Calculated properties

wurtzite aluminium nitride in P6<sub>3</sub>mc, no. 186, Si<sub>N</sub>, charge +1, spin 1, about Cs symmetry, nucleus: Al with 4 N at 1.86 to 1.93 Å, 4.7 Å from the atom with the most spin, mean of 2 alike; PBEsol on HSE06 geometries; net spin on the atom (in its Voronoi cell): 0.009 electrons
monoclinic HfO2 in P21/c, Sc on Hf's site, charge -1, no free-carrier scattering, 1e20 defects/cm³, averaged over directions; r²SCAN + T-matrix and Boltzmann transport (remark: this method missed its lab check on dopants that give free carriers; the defect's scattering is probably a little low; the host's anharmonic force constants fit less well than usual); lattice thermal conductivity at 200 K: 19.3 W/(m K); lattice thermal conductivity at 400 K: 9.05 W/(m K); lattice thermal conductivity at 600 K: 6.13 W/(m K)